Computed values

Compound & Symmetry & Theory & Theoretical smallest direct gap [eV] \\
\hline
AgSnF3 & P1 & HSE06 & 3.550 \\